Compound & Space group & Case & Theory & Result \\
\hline
CoTeI & No. 11 & - & TASK & hole mass (harmonic mean over directions) 1.320 m_e \\
Zn5STe4 & No. 44 & (100) surface plane, 8.4 Å film & HSE06 & electron affinity 3.12 eV \\
Sn2SSe2Te & No. 44 & (110) surface plane, 5.4 Å film & PBEsol & mean distance to the nearest neighbour 2.620 Å; distance between the film's outermost nuclei 3.332 Å; shortest distance between two atoms 2.490 Å \\
ZrTe & - & substitutional bromine on the tellurium site in a sheet, 1 in 18 & SevenNet-l3i5 (machine-learned potential) & substitution energy -0.20 eV \\